r2SCAN ΔSCF on r2SCAN+rVV10 geometries run on hydroxyl-covered (0001) face of alpha-Al₂O₃ bearing 15.3 bridged OH groups per square nanometre, C atom (in CH3AlClO3; bonded to 2 H, O and Al) of the adsorbed product of the step O-AlMeCl* + O3 → O-AlCl(CH2-OOOH)* (earlier: AlMe2Cl monomer binds at O-H and loses Me as CH4), coverage = 0.73/nm2 (remark: not checked against measurements; the product may have lower forms) finished: C 1s photoelectron binding-energy shift ΔEb, taking C bonded to 3 H and Al in gaseous AlCl(CH3)2 as zero = -1.01 eV, initial-state contribution to the C 1s core-level shift relative to C bonded to 3 H and Al in gaseous AlMe2Cl = 0.08 eV, final-state effect on the carbon 1s binding-energy shift relative to carbon bonded to 3 H and Al in gas-phase dimethylaluminium chloride = -1.09 eV
PBEsol ΔSCF on r2SCAN+rVV10 geometries run on (1̄11)-oriented monoclinic ZrO₂ after surface hydroxylation (4.5 × 10¹⁴ OH/cm² in bridging sites), C atom (bonded to H and 2 C; one of 5 alike) of intact adsorbed aniline, coverage = 0.75/nm2 (remark: not checked against measurements; a bond of the surface opens) finished: ΔEB C 1s vs. gas-phase aniline C bonded to H and 2 C, mean over 5 such atoms = -0.64 eV
HSE06 ΔSCF on r2SCAN+rVV10 geometries run on hydroxylated (001) face of anatase-phase TiO₂ bearing 4.7 terminal OH groups per square nanometer, C atom (in C9H24N3Ti; bonded to 3 H and C; one of 3 alike) of the adsorbed product of the step O-H* + Ti(NEtMe)4 → O-Ti(NEtMe)3* + HNEtMe, coverage = 0.78/nm2 (remark: not checked against measurements; the real surface's full reconstruction is left out; the product may have lower forms) finished: core-level C 1s binding-energy shift (relative to C bonded to 3 H and C in gaseous Ti(NEtMe)4) = -0.19 eV
r2SCAN ΔSCF on r2SCAN+rVV10 geometries run on (0001) surface of β-Si₃N₄ with NH₂ and NH coverages of 6.0 and 6.0 nm⁻², C atom (in a molecule with no bond to the surface; bonded to 3 H and C; one of 4 alike) of intact adsorbed Zr(NEtMe)4, coverage = 0.67/nm2 (remark: not checked against measurements) finished: core-level C 1s binding-energy shift relative to C bonded to 3 H and C in gaseous Zr(NEtMe)4 = -0.81 eV, initial-state part of the C 1s shift (relative to C bonded to 3 H and C in gaseous Zr(NEtMe)4) = 0.07 eV, final-state (screening) part of the C 1s shift (relative to C bonded to 3 H and C in gaseous Zr(NEtMe)4) = -0.88 eV
r2SCAN ΔSCF on r2SCAN+rVV10 geometries run on GaN(101̄0) (clean surface), C atom (in C4H13N2Si; bonded to 3 H and N; C-N 1.49 Å; one of 2 alike) of reacted SiH(NMe2)3 (split into C4H13N2Si (on Ga and N) and C2H6N (on Ga)), coverage = 1.01/nm2 (remark: not checked against measurements; other products may be lower) finished: C 1s CLS (ref.: C bonded to 3 H and N in SiH(NMe2)3 gas) = -0.07 eV, C 1s XPS binding energy shift due to initial-state effects, relative to C attached to 3 H and N in 3DMAS vapor = 1.35 eV, final-state (screening) part of the C 1s shift relative to C bonded to 3 H and N in gaseous SiH(NMe2)3 = -1.42 eV
PBEsol ΔSCF on r2SCAN+rVV10 geometries run on fluorine-terminated m-HfO₂(001) with a bridging F density of 7.6 nm⁻², C atom (bonded to H and 2 C; one of 3 alike) of intact adsorbed pyridine, coverage = 0.95/nm2 (remark: not checked against measurements; one of several forms of this termination; the surface is metastable, as it has a lower form) finished: core-level C 1s binding-energy shift relative to C bonded to H and 2 C in gaseous pyridine, a mean over 3 such atoms = 0.30 eV
HSE06 ΔSCF on r2SCAN+rVV10 geometries run on AlN(101̄0) (clean surface), C atom (bonded to 2 H, N and C; C-N 1.45 Å, C-C 1.53 Å; one of 3 alike) of intact adsorbed Hf(NEtMe)4, coverage = 0.59/nm2 (remark: not checked against measurements; partly dissociated, with a bond stretched by over 18%; at best metastable, as a reacted form is lower) finished: C 1s binding energy shift relative to C bonded to 2 H, N and C in gas-phase Hf(NEtMe)4 = 0.15 eV
r2SCAN ΔSCF on r2SCAN+rVV10 geometries run on TiN(111) covered by 2/3 ML O + 1/3 ML OH, both on the N sites that continue the bulk lattice, C atom (in CHF2; bonded to H and 2 F, and to O of the surface) of reacted CF2 (turned into CHF2 (with H from the slab, on O)), coverage = 1.08/nm2 (remark: not checked against measurements; an idealized termination; other products may be lower) finished: EB(C 1s) + Φ(adsorbate-free surface) − EB(C 1s of C bonded to 2 F in gas-phase CF₂) = -3.20 eV, initial-state C 1s binding energy shift (vs. C bound to 2 F in gaseous CF₂, work function of the adsorbate-free surface added) = 0.23 eV, final-state (FS) term of the C 1s CLS (ref. C bound to 2 F in CF₂ gas, adsorbate-free surface WF added) = -3.43 eV
r2SCAN ΔSCF run on C (Fd3̄m), pair made of magnesium on a lattice site and arsenic on a lattice site, charge +1, atom: C with 3 C at 1.48 to 1.65 Å, 1 Mg at 1.84 Å and 1 As at 2.32 Å, 1.8 Å from the defect (remark: such values missed their lab check; one k-point can split like atoms by about 0.3 eV) finished: ΔEB(C 1s) relative to the perfect crystal = -0.85 eV, initial-state C 1s binding-energy shift with respect to the pristine crystal = -0.26 eV, core-hole screening component of the carbon 1s XPS chemical shift vs. the defect-free crystal = -0.59 eV
r2SCAN ΔSCF on HSE06 geometries run on 4H-SiC/SiO₂ heterostructure formed on the polar faces, C atom (bonded to 1 N at 1.57 Å and 3 Si at 1.90 to 1.94 Å; bonded to the added N; 1.4 Å into the 4H-SiC from the interface at the Si face (0001) of 4H-SiC) at a Si dangling bond (backed by three C) with N in place of the Si (charge 0; 1.1 Å into the 4H-SiC from the interface at the Si face (0001) of 4H-SiC) in a stack (remark: atoms' shifts narrowly missed their lab check; one small model of the interface) finished: C 1s CLS vs. the mean BE inside defect-free 4H-SiC = 1.27 eV
PBEsol ΔSCF on r2SCAN+rVV10 geometries run on GaAs(110) (clean surface), C atom (bonded to 3 H and N; one of 6 alike) of intact adsorbed HfCp(NMe2)3, coverage = 0.74/nm2 (remark: not checked against measurements) finished: ΔBE(C 1s) vs. C bonded to 3 H and 1 N in HfCp(NMe2)3(g) = -0.53 eV
r2SCAN ΔSCF on r2SCAN+rVV10 geometries run on Ir(111) (clean surface), C atom (bonded to H and 2 C) of intact adsorbed Ir(acac)3, coverage = 0.63/nm2 (remark: not checked against measurements; a charge-transfer final state, so the main line may lie higher) finished: core-level C 1s binding-energy shift (relative to C bonded to H and 2 C in gaseous Ir(acac)3, after adding the adsorbate-free surface's work function) = 0.68 eV, final-state (screening) part of the C 1s shift (relative to C bonded to H and 2 C in gaseous Ir(acac)3, after adding the adsorbate-free surface's work function) = -1.34 eV
RPBE ΔSCF on r2SCAN+rVV10 geometries run on Cu(111) (clean surface), C atom (bonded to 3 H and O; C-O 1.40 Å) of intact adsorbed Al(OMe)3, coverage = 1.14/nm2 (remark: not checked against measurements) finished: core-level C 1s binding-energy shift (relative to C bonded to 3 H and O in gaseous Al(OMe)3, after adding the adsorbate-free surface's work function) = -1.72 eV
r2SCAN ΔSCF on r2SCAN+rVV10 geometries run on alpha-quartz SiO₂(0001) bearing 9.7 geminal silanol groups per square nanometer, C atom (in C12H33HfN4; bonded to 3 H and N; 1.6 Å above the adsorbate-free surface's top heavy atom; one of 2 alike) of reacted Hf(NEtMe)4 (turned into C12H33HfN4 (with H from the slab, on O)), coverage = 0.70/nm2 (remark: not checked against measurements; other products may be lower) finished: core-level C 1s binding-energy shift relative to C bonded to 3 H and N in gaseous Hf(NEtMe)4, a mean over 4 such atoms = -0.63 eV, initial-state contribution to the C 1s core-level binding-energy shift relative to C bonded to 3 H and N in gaseous Hf(NEtMe)4, averaged over 4 such atoms = 0.15 eV, final-state (screening) contribution to the C 1s core-level shift relative to C bonded to 3 H and N in gaseous Hf(NEtMe)4, a mean over 4 such atoms = -0.78 eV
r2SCAN ΔSCF on r2SCAN+rVV10 geometries run on hydroxylated hexagonal La₂O₃(0001) (10.0 OH/nm²), C atom (in C7H12HfNO; bonded to H, 2 C and Hf; one of 5 alike) of the adsorbed product of the step O-Hf(C5H5)(NMe2)2* + H2O → O-Hf(C5H5)(NMe2)(OH)* + HNMe2 (earlier: HfCp(NMe2)3 binds at O-H and loses NMe2 as HNMe2), coverage = 0.83/nm2 (remark: not checked against measurements; one of several forms of this termination; the surface is metastable, as it has a lower form; the product may have lower forms; a little less sure, as it converged slowly) finished: C 1s core-level shift with respect to C bound to H, 2 C and Hf in gas-phase CpHf(NMe2)3 = -1.54 eV, core-hole screening contribution to the C 1s shift relative to C bonded to H, 2 C and Hf in gaseous (C5H5)Hf(NMe2)3 = -0.81 eV
r2SCAN ΔSCF on r2SCAN+rVV10 geometries run on (0001) face of wurtzite-structure ZnO after hydroxylation, carrying 5.6 OH bridges per nm², C atom (in CH3In; bonded to 3 H and In) of the adsorbed product of the step O-H* + O-InMe2* → (O)2InMe* + CH4 (earlier: InMe3 binds at O-H and loses Me as CH4), coverage = 0.92/nm2 (remark: not checked against measurements; the slab has an unscreened polarization field; the product may have lower forms) finished: ΔEB(C 1s) relative to gas-phase TMIn (C bound to 3 H and In) = -1.67 eV, initial-state contribution to the C 1s core-level binding-energy shift relative to C bonded to 3 H and In in gaseous InMe3 = -0.52 eV, final-state component of the C 1s XPS shift relative to C with 3 H and In neighbors in gaseous trimethylindium = -1.15 eV
HSE06 ΔSCF on r2SCAN+rVV10 geometries run on pristine bixbyite-type Y₂O₃(111), C atom (in C2H5S; bonded to 2 H, C and S) of reacted EtSH (split into C2H5S (on Y) and H (on O)), coverage = 0.52/nm2 (remark: not checked against measurements; other products may be lower) finished: C 1s chemical shift relative to C bonded to 2 H, C and S in gas-phase ethyl mercaptan = -1.33 eV
RPBE ΔSCF on r2SCAN+rVV10 geometries run on Mo(110) (clean surface), C atom (bonded to 3 H and C; one of 2 alike) of intact adsorbed SiH3(NEt2), coverage = 0.89/nm2 (remark: not checked against measurements; at best metastable, as a reacted form is lower; the hole is probably overscreened in this small cell; a charge-transfer final state, so the main line may lie higher) finished: core-level C 1s binding-energy shift (relative to C bonded to 3 H and C in gaseous SiH3(NEt2), after adding the adsorbate-free surface's work function) = -0.68 eV
PBEsol ΔSCF on r2SCAN+rVV10 geometries run on clean Ge(100)-p(2×2) surface with asymmetric dimers, C atom (bonded to H, 2 C and Zr; one of 5 alike) of intact adsorbed ZrCp(NMe2)3, coverage = 0.78/nm2 (remark: not checked against measurements; less sure, as electrons probably drifted into a level that the hole pulls down) finished: shift in C 1s binding energy relative to the C with H, 2 C and Zr neighbours in gaseous ZrCp(NMe2)3 = 0.90 eV
PBEsol ΔSCF on r2SCAN+rVV10 geometries run on a-InGaZnO₄ with OH coverage of 6.9 nm⁻², C atom (bonded to 3 H and C) of intact adsorbed Pt(MeCp)Me3, coverage = 0.86/nm2 (remark: not checked against measurements; one small patch, and a learned potential made the glass; the surface is metastable, as it has a lower form; partly dissociated, with a bond stretched by over 18%; a bond of the surface opens) finished: core-level C 1s binding-energy shift (relative to C bonded to 3 H and C in gaseous Pt(MeCp)Me3) = -1.16 eV
r2SCAN ΔSCF on r2SCAN+rVV10 geometries run on Co(0001) (clean surface), C atom (bonded to 3 H and N; one of 6 alike) of intact adsorbed SiH(NMe2)3, coverage = 1.19/nm2 (remark: not checked against measurements; at best metastable, as a reacted form is lower; the hole is probably overscreened in this small cell) finished: ΔBE(C 1s) vs. C bonded to 3 H and N in SiH(NMe2)3(g) (adsorbate-free surface work function added) = -0.14 eV, final-state (screening) part of the C 1s shift (relative to C bonded to 3 H and N in gaseous SiH(NMe2)3, after adding the adsorbate-free surface's work function) = -1.65 eV
HSE06 ΔSCF on r2SCAN+rVV10 geometries run on hydroxylated (010) face of beta-Ga₂O₃ bearing 5.8 terminal and 5.8 bridging OH groups per square nanometer, C atom (in C11H25HfN3; bonded to 3 H and N; C-N 1.45 Å; one of 5 alike) of reacted HfCp(NMe2)3 (turned into C11H25HfN3 (with H2 from the slab, on O)), coverage = 0.73/nm2 (remark: not checked against measurements; other products may be lower) finished: ΔBE(C 1s) vs. C bonded to 3 H and 1 N in HfCp(NMe2)3(g) = 0.24 eV
PBEsol ΔSCF on r2SCAN+rVV10 geometries run on Cu₂O(111) (clean surface), C atom (in C4H10AlO; bonded to 3 H and Al) of reacted AlMe2(OiPr) (split into C4H10AlO (on Cu and O) and CH3 (on O)), coverage = 0.81/nm2 (remark: not checked against measurements; another termination may be more stable; the surface is metastable, as it has a lower form; includes a rearrangement of the slab; other products may be lower) finished: C 1s binding energy shift relative to C bonded to 3 H and Al in gas-phase AlMe2(OiPr) = -1.09 eV
r2SCAN ΔSCF on r2SCAN+rVV10 geometries run on Ru(0001)-(2×2) with 0.25 ML of O in hcp sites, C atom (bonded to 3 H and N) of intact adsorbed MeNH2, coverage = 0.99/nm2 (remark: not checked against measurements) finished: core-level C 1s binding-energy shift (relative to C bonded to 3 H and N in gaseous MeNH2, after adding the adsorbate-free surface's work function) = -0.73 eV, initial-state part of the C 1s shift (relative to C bonded to 3 H and N in gaseous MeNH2, after adding the adsorbate-free surface's work function) = 1.58 eV, final-state (screening) part of the C 1s shift (relative to C bonded to 3 H and N in gaseous MeNH2, after adding the adsorbate-free surface's work function) = -2.31 eV